Formula & Symmetry & Method & Result \\
\hline
LiIn$_2$VCl$_5$ & Cmc2$_1$ & r²SCAN+U+rVV10 & Li-site V$_{zz}$ 0.089 ×10²¹ V/m²; quadrupole asymmetry parameter for lithium 0.76; Li quadrupolar coupling magnitude 0.086 MHz; maximum lithium nuclear quadrupole resonance (NQR) frequency 0.047 MHz; V-site V$_{zz}$ 0.70 ×10²¹ V/m²; quadrupole asymmetry parameter for vanadium 0.10 \\
Cu$_2$InSnSe$_4$ & I$\bar{4}$2m & r²SCAN+rVV10 & Cu-site V$_{zz}$ -0.48 ×10²¹ V/m²; quadrupole asymmetry parameter for copper 0.00; Cu quadrupolar coupling magnitude 2.54 MHz; maximum copper nuclear quadrupole resonance (NQR) frequency 1.27 MHz; In-site V$_{zz}$ -3.10 ×10²¹ V/m²; quadrupole asymmetry parameter for indium 0.00 \\
YMgO(BO$_3$) & Pnma & r²SCAN & B-site V$_{zz}$ 2.78 ×10²¹ V/m²; quadrupole asymmetry parameter for boron 0.09; B quadrupolar coupling magnitude 2.73 MHz; maximum boron nuclear quadrupole resonance (NQR) frequency 1.37 MHz \\
permingeatite (Cu$_3$SbSe$_4$) & - & r²SCAN & Sb-site V$_{zz}$ 0.44 ×10²¹ V/m²; quadrupole asymmetry parameter for antimony 0.00; Sb quadrupolar coupling magnitude 5.75 MHz; maximum antimony nuclear quadrupole resonance (NQR) frequency 1.73 MHz; Se-site V$_{zz}$ 34.4 ×10²¹ V/m²; quadrupole asymmetry parameter for selenium 0.07 \\